## asymmetric 35.4° grain boundary (1 -4 1)/(-11 -4 5) (Σ27) in fcc Rh
PBEsol results
remark: not checked against measurements
grain boundary energy: 1.83 J/m²

## Si(001) 2x1 (rest of the surface covered with H), reaction SnCl2(g) → SnCl2* (addition to dangling bonds; the Sn atom bridges the two sites) at the two atoms of one dimer (bare Ge and bare Ge), 2.36 nm² surface cell
rev-vdW-DF2//r2SCAN+rVV10 results
remark: not checked against measurements
reaction energy (from the separated reactants to the product): -0.98 eV

## single Ru adatom on the W(110) surface whose outermost layer is one-quarter Pb
transition-state theory on r2SCAN+rVV10 results
remark: not checked against measurements; the adatom is metastable, as it's lower once it enters or rearranges the surface; the added element's arrangement is assumed
rate per path of hopping in the easiest direction (25 °C): 8.3e-15 s⁻¹
rate per path of hopping in the easiest direction (100 °C): 1.6e-09 s⁻¹
rate per path of hopping in the easiest direction (250 °C): 0.0016 s⁻¹
rate per path of hopping in the easiest direction (400 °C): 3.5 s⁻¹

## Ru(0001) slab with an ordered (2×2) overlayer of O adatoms in threefold hcp positions (¼ monolayer), surface Ru atom (bonded to H, O and 9 Ru, and to Ge of the adsorbate; 1.0 Å below the adsorbate-free surface's top heavy atom) beside reacted GeH4 (split into GeH3 (on Ru) and H (on Ru)), surface coverage 0.99 nm⁻²
r2SCAN+rVV10 results
remark: other products may be lower
bond length Ru-H: 1.77 Å
bond length Ru-O: 2.06 Å
shortest bond length Ru-Ru: 2.61 Å
longest bond length Ru-Ru: 2.85 Å
bond length Ru-Ge (to the adsorbate): 2.50 Å

## reaction cyclo[CH(SiCl)CHCHCHCH]* → (Cp)* + SiCl* on Si/Ti-terminated C54-TiSi2(131) (axes a < b < c)
RPBE//rev-vdW-DF2 results
remark: not checked against measurements
reaction energy (each species adsorbed separately): -1.38 eV

## (100) twin boundary in the monoclinic phase of ZrO2
PBEsol results
remark: not checked against measurements
work of separation: 3.15 J/m²

## 5-atom Mo cluster on the Ta(110) surface, unreacted on the surface
PBEsol results
remark: the same calculation in r2SCAN+rVV10 missed its lab check
energy of the heaped or upright form less the flat-lying form: 1.19 eV

## 3C-SiC (F-43m), vacancy of Si, net spin 2 μB at charge 0 and 3 μB at charge -1, in a metastable form at charge 0
HISS results
remark: may be a broken-symmetry spin state
mass-weighted displacement ΔQ between the charge states (0/-1): 0.69 amu^½ Å
largest displacement of an atom between the charge states (0/-1): 0.06 Å

## the reaction CH3C(CH2)N* → CH3C(CH)N* + H* on Al-terminated Al3Ta(110)
rev-vdW-DF2 results
remark: not checked against measurements
reaction energy (each species adsorbed separately): 0.36 eV

## Si(100)-(2×1), with one H on each dimer atom, etch step (*Si)SiI3 + I(g) → *Si• + SiI4(g) (I• breaking the last Si-Si back bond; once the site has reacted with 2 HI), 1.18 nm² cell
HSE06-D3(BJ)//r2SCAN+rVV10 results
remark: not checked against measurements; its electronic state is in doubt; other bonds change too
desorption energy of the gaseous product: 0.75 eV

## gas-phase reaction Al(vinyl)3 → Al(vinyl)2 + vinyl
a collision-limit estimate on r2SCAN-D4//PBE0-D3(BJ) results
remark: not checked against measurements
log10 of an upper bound on the high-pressure rate constant in s⁻¹ (200 °C): -20.0
log10 of an upper bound on the high-pressure rate constant in s⁻¹ (300 °C): -13.1
log10 of an upper bound on the high-pressure rate constant in s⁻¹ (400 °C): -8.3

## elementary step Al(C2H5)3* + RhCl(CO)2* → Al(C2H5)3Cl* + Rh(CO)2* on Al/Rh-terminated RhAl(110)
r2SCAN+rVV10//rev-vdW-DF2 results
remark: the same calculation in rev-vdW-DF2 missed its lab check; a lower path, on which other bonds change too, may exist
activation barrier from the separately adsorbed reactants: 0.36 eV

## gas-phase dissociative ionization e⁻ + InMe(NEt2) → In(NEt2)⁺ + CH3 + 2 e⁻
r2SCAN-D4//ωB97X-D3(BJ) results
remark: not checked against measurements
thermochemical threshold energy at 0 K: 7.36 eV

## CO adsorbed on fluorinated rutile SnO2(110) with 4.7 terminal and 4.7 bridging F per nm², coverage 0.78 × 10¹⁴ cm⁻², molecular state
r2SCAN+rVV10 results
net Bader charge on the adsorbate: 0.03 e
vacuum level shift on adsorption: -0.10 eV

## bare α-Al2O3(0001), N atom (bonded to H, C and Si, and to Al of the surface; one of 2 alike) of intact adsorbed SiH2(NHtBu)2, coverage 0.73 per nm²
r2SCAN on r2SCAN+rVV10 geometries results
remark: partly dissociated, with a bond stretched by over 18%; a bond of the surface opens
Bader charge of N (ground state): -1.58 e
Bader charge of N (with the core hole, counting its charge): -1.38 e
adsorbate's gain of Bader electrons with the core hole (which overstates the charge transfer): 0.13
range of the initial-state N 1s shifts over the like atoms (highest less lowest): 0.15 eV

## bare TiN(100) surface, W(CO)6 adsorbed, 1.16 nm² surface unit cell
transition-state theory on rev-vdW-DF2//r2SCAN+rVV10 results
remark: not checked against measurements
Arrhenius activation energy of molecular desorption (250 °C): 1.09 eV
log10 of the rate constant of molecular desorption in s⁻¹ (150 °C): 6.4
log10 of the rate constant of molecular desorption in s⁻¹ (250 °C): 8.9
log10 of the rate constant of molecular desorption in s⁻¹ (350 °C): 10.6
log10 of the rate constant of molecular desorption in s⁻¹ (450 °C): 11.8